{"compound": "a shorted capacitor of tetragonal (P4mm) PbTiO3 (001) between SrO-ended SrRuO3(001) electrodes", "system": "17 cation planes thick, ending in TiO2, cubic perovskite SrRuO3 strained to fit the film, abrupt single-domain model, with Hf in place of all the outermost cations at its top interface, polarized toward the top interface", "method": "r²SCAN+rVV10", "remark": "not checked against measurements; sensitive to spin; a band edge is near the Fermi level in r2SCAN+rVV10, so carriers may spill into the film", "electric flux density D at mid-thickness of the film [μC/cm²]": 56.8}
{"compound": "SrVO3(001)/Pca2_1-HfO2(001)/SrVO3(001) heterostructure in short circuit with VO2 electrode termination at both interfaces", "system": "8 cation planes thick, cubic perovskite SrVO3 strained to fit the film, abrupt single-domain model, polarization counted from cubic fluorite", "method": "r²SCAN+rVV10", "remark": "not checked against measurements; the electrode is strained by up to 7.2%; an electrode reconstructed; sensitive to spin", "electric flux density D at mid-thickness of the film [μC/cm²]": 63.2}
{"compound": "ferroelectric t-BaTiO3(001) (P4mm) between (001)-oriented vanadium plates with no voltage across them", "system": "17 cation planes thick, ending in BaO, bcc V strained to fit the film, abrupt single-domain model, polarity named as it started", "method": "r²SCAN+rVV10", "remark": "not checked against measurements; the electrode is strained by up to 5.9%; the film lost most of its polarization as it relaxed; carriers spilled into the film in r2SCAN+rVV10, so barriers and fields reflect a pinned band edge, not the interface; rough, as the potential in the film isn't linear", "electric flux density D at mid-thickness of the film [μC/cm²]": 5.6}
{"compound": "thin-film AlN(0001) capacitor (wurtzite phase, RuO2-terminated SrRuO3(001) electrodes, short-circuited)", "system": "8 cation planes thick, cubic perovskite SrRuO3 strained to fit the film, single domain", "method": "r²SCAN+rVV10", "remark": "not checked against measurements; an electrode reconstructed; an interface reacted; sensitive to spin", "electric flux density D at mid-thickness of the film [μC/cm²]": 130.5}
{"compound": "FE KNbO3 (tetragonal, P4mm, (001) orientation) between the Ru-terminated faces of two RuAl(001) electrodes shorted together", "system": "17 cation planes thick, ending in NbO2, CsCl-type RuAl strained to fit the film, abrupt single-domain model", "method": "r²SCAN+rVV10", "remark": "not checked against measurements; the electrode is strained by up to 5.8%; sensitive to the k-mesh; carriers spilled into the film in r2SCAN+rVV10, so barriers and fields reflect a pinned band edge, not the interface", "electric flux density D at mid-thickness of the film [μC/cm²]": 25.9}